crystal; space group; system; theory; remark; result
Nb4AlSiC2(11-20) slab; P-6m2, no. 187; 4.7 Å thick film; r2SCAN meta-GGA; -; "avg. NN distance rNN 2.243 Å; film thickness measured between the outermost atomic centers 3.412 Å; minimum atomic pair distance r_min 2.050 Å"
Hg2Zn4S3Se3; P3m1, no. 156; Cd replacing Hg (Cd_Hg) (site 2 of 2), substitution level 1/8; r2SCAN meta-GGA; -; "calculated width of the largest electronic gap close to EF 1.014 eV; calculated HOMO-LUMO gap 1.014 eV"
CdZn2S2Se; P6_3mc, no. 186; neutral S vacancy (V_S) (next to 4 Zn), 48 atoms/cell; HSE06 hybrid DFT; -; "average outward movement of the atoms coordinating the defect site -0.065 Å; maximum host-atom displacement Δr_max 0.654 Å"
Ag4CuIn(110) slab; P4/mmm, no. 123; 8.4 Å thick film; r2SCAN+D3(BJ); -; calculated VBM–CBM gap 0.00 eV
Fe3Pt2Ni3; Pmmm, no. 47; neutral Fe-on-Pt antisite defect (Fe_Pt), 32-atom cell, μi = μi(pure element); DFT (PBEsol); -; ΔEf 0.79 eV
MgCdS2; P-4m2, no. 115; Zn replacing Mg (Zn_Mg), substitution level 1/8; DSH; -; "calculated width of the largest electronic gap close to EF 3.799 eV; calculated HOMO-LUMO gap 3.799 eV"
Cu2AlBSe4; I-4, no. 82; Pb replacing B (Pb_B), substitution level 1/4; r2SCAN+rVV10; -; "calculated width of the largest electronic gap close to EF 0.788 eV; calculated HOMO-LUMO gap 0.000 eV"
CaLaCuGa; F-43m; (110) surface, 10.2 Å film; DFT (PBEsol); -; E_vac − EF 3.05 eV
MgScPdNi; F-43m; neutral Pd-on-Ni antisite, 32-atom cell, from the pure elements; GAM; -; ΔEf -0.89 eV
MnGaAl; P4_2/mmc, no. 131; -; PBEsol+DMFT; -; "maximum PM-phase persistent d-shell moment 1.411 μB; max. d-shell μ_inst 2.341 μB"
Sr2ZrAlO6; Fm-3m, no. 225; neutral Zr-on-Sr antisite defect (Zr_Sr), 30 atoms/cell; r2SCAN meta-GGA; -; electronic density of states near the Fermi level (within about 0.4 eV) 0.391 states/eV per atom
V2WMoSi8; P2/m, no. 10; Bi replacing Si (Bi_Si) (next to 1 Mo, 5 Si, 2 V and 2 W), substitution level 1/16; r2SCAN meta-GGA; -; electronic density of states near the Fermi level (within about 0.4 eV) 0.293 states/eV per atom
TaMo3SeS5Te2; Cm, no. 8; -; r2SCAN meta-GGA; doubtful: it includes the strain energy of another functional's geometry; formation energy from the elements -0.81 eV per atom
BaMg9Al3; P-1, no. 2; -; r2SCAN+SOC; -; electronic density of states near the Fermi level (within about 0.4 eV) 0.374 states/eV per atom
La2Pd4InAl; P-3m1, no. 164; -; PET-OMat-S (machine-learned potential); -; formation energy from the elements -0.83 eV per atom
Y4In2O; P2_1/m, no. 11; -; DFT (PBEsol); -; V/N 25.4 Å3/atom